DFT results

According to vdW-DF2, a (10-10)-oriented surface of titanium lead oxide Ti<sub>6</sub>Pb<sub>2</sub>O (space group P-3m1, No. 164) (d<sub>slab</sub> = 5.1 Å) (remark: doubtful: it includes the strain energy of another functional's geometry) has a surface energy of 0.9 J/m2.
At the r2SCAN meta-GGA level, a (010)-oriented surface of KHO (space group P2<sub>1</sub>/c, No. 14) (d<sub>slab</sub> = 5.9 Å) shows a surface energy of 0.4 J/m2.
At the DFT-LDA level, a (010)-oriented surface of Ca-Ni-Al compound CaNiAl (space group Pbcm, No. 57) (d<sub>slab</sub> = 3.7 Å) (remark: doubtful: it includes the strain energy of another functional's geometry) shows a surface energy of 1.5 J/m2.
At the EAM (force field) level, a (100)-oriented surface of Co-Pt-Pd-Ni compound CoPtPdNi (space group I-4m2, No. 119) (d<sub>slab</sub> = 7.5 Å) shows a surface energy of 2.1 J/m2.
At the PET-OMAD-S (machine-learned potential) level, a (10-10)-oriented surface of potassium bismuth sulfide KBiS<sub>2</sub> (space group P-3m1, No. 164) (d<sub>slab</sub> = 14.0 Å) shows a surface energy of 0.3 J/m2.
At the GAM level, the (100) surface of NbPt (space group Pmma) (11.5 Å film) (remark: doubtful: it includes the strain energy of another functional's geometry) shows a surface energy of 2.3 J/m2.
At the DFT (PBEsol) level, a (001)-oriented surface of barium magnesium oxide BaMgO<sub>2</sub> (space group Pnma, No. 62) (d<sub>slab</sub> = 12.0 Å) shows a surface energy of 0.8 J/m2.
At the r2SCAN+rVV10 level, the (010) surface of HfNbNiSi2 (space group C2/m) (5.7 Å film) shows a surface energy of 2.8 J/m2.
At the DFT-LDA level, a (110)-oriented surface of Sc-Zr-In compound Sc<sub>5</sub>ZrIn<sub>4</sub> (space group P4/mmm, No. 123) (d<sub>slab</sub> = 7.0 Å) (remark: doubtful: it includes the strain energy of another functional's geometry) shows a surface energy of 1.4 J/m2.
According to rMS-RPBEl, the (100) surface of AlHfNbO6 (space group P42nm) (4.7 Å film) (remark: doubtful: it includes the strain energy of another functional's geometry) has a surface energy of 0.8 J/m2.
At the DFT (PBEsol) level, a (10-10)-oriented surface of Mg-Sn compound MgSn<sub>5</sub> (space group P-62m, No. 189) (d<sub>slab</sub> = 14.8 Å) shows a surface energy of 0.4 J/m2.
According to PET-OMat-S (machine-learned potential), a (11-20)-oriented surface of ordered Ga<sub>0.8</sub>Al<sub>0.2</sub>As<sub>0.6</sub>Sb<sub>0.4</sub> (space group R3m, No. 160) (d<sub>slab</sub> = 8.3 Å) has a surface energy of 0.5 J/m2.
At the r2SCAN meta-GGA level, the (110) surface of ScZr4N5 (space group I4/m) (15.2 Å film) shows a surface energy of 2.4 J/m2.
According to r2SCAN meta-GGA, a (100)-oriented surface of magnesium zinc tungsten nitride MgZn<sub>2</sub>WN<sub>4</sub> (space group I-42m, No. 121) (d<sub>slab</sub> = 4.7 Å) has a surface energy of 2.3 J/m2.
At the HSE12 level, a (110)-oriented surface of TiSi2-type TiGe<sub>2</sub> (d<sub>slab</sub> = 6.5 Å) (remark: doubtful: it includes the strain energy of another functional's geometry) shows a surface energy of 1.4 J/m2.
At the SevenNet-0 (machine-learned potential) level, a (001)-oriented surface of yttrium scandium nitride YScN<sub>2</sub> (space group I4<sub>1</sub>/amd, No. 141) (d<sub>slab</sub> = 13.9 Å) shows a surface energy of 1.0 J/m2.
At the r2SCAN+SOC level, a (11-20)-oriented surface of Sc-Cu-In compound ScCuIn (space group P6<sub>3</sub>/mmc, No. 194) (d<sub>slab</sub> = 6.7 Å) (remark: doubtful: it includes the strain energy of another functional's geometry) shows a surface energy of 1.5 J/m2.
According to PET-MAD-S 1.6 (machine-learned potential), a (110)-oriented surface of Ca-Y-Au-Sn compound CaYAuSn (space group F-43m, No. 216) (d<sub>slab</sub> = 10.3 Å) has a surface energy of 0.8 J/m2.
At the r2SCAN meta-GGA level, a (110)-oriented surface of rubidium potassium sodium antimonide RbKNaSb (space group F-43m, No. 216) (d<sub>slab</sub> = 14.4 Å) shows a surface energy of 0.3 J/m2.
At the r2SCAN meta-GGA level, a (010)-oriented surface of ordered In<sub>0.2</sub>Ga<sub>0.4</sub>Al<sub>0.4</sub>P (space group Cm, No. 8) (d<sub>slab</sub> = 3.9 Å) shows a surface energy of 0.7 J/m2.
At the r2SCAN+SOC level, a (100)-oriented surface of hafnium tantalum silicide HfTaSi (space group P4/nmm, No. 129) (d<sub>slab</sub> = 7.6 Å) shows a surface energy of 2.6 J/m2.
At the DFT (PBEsol) level, the (10-10) surface of MgFe2 (space group P63/mmc) (4.1 Å film) shows a surface energy of 1.7 J/m2.
According to r2SCAN meta-GGA, a (110)-oriented surface of Cr-Ir-Zn compound CrIr<sub>2</sub>Zn (space group P4/mmm, No. 123) (d<sub>slab</sub> = 7.7 Å) (remark: doubtful: it includes the strain energy of another functional's geometry) has a surface energy of 2.6 J/m2.
According to HSE06 hybrid DFT, a (110)-oriented surface of La<sub>2</sub>OSe<sub>2</sub> (space group Cmc2<sub>1</sub>, No. 36) (d<sub>slab</sub> = 4.0 Å) (remark: doubtful: it includes the strain energy of another functional's geometry) has a surface energy of 0.6 J/m2.